Computed values

Within r2SCAN+rVV10, the InP(110)-supported Mg_4 cluster (bare support) (lowest-energy 3D or upright configuration) is found to have a minimum Mg-Mg interatomic distance in the cluster of 2.85 Å, a closest contact with a surface P atom of 2.46 Å, a cluster-projected net spin moment, Hirshfeld scheme of 0.0 Bohr magnetons and an energy to detach the cluster from the support with its shape held frozen (positive if bound) of 4.42 eV. Within r2SCAN+rVV10, Mg_5 cluster supported on a MoSe<sub>2</sub> monolayer (lowest-energy flat-lying configuration) is found to have a minimum Mg-Mg interatomic distance in the cluster of 3.05 Å, a closest contact with a surface Se atom of 2.82 Å, a Bader net charge on the supported cluster (positive = electron-deficient) of 3.05 e, a cluster-projected net spin moment, Hirshfeld scheme of 0.0 Bohr magnetons and an energy to detach the cluster from the support with its shape held frozen (positive if bound) of 3.02 eV.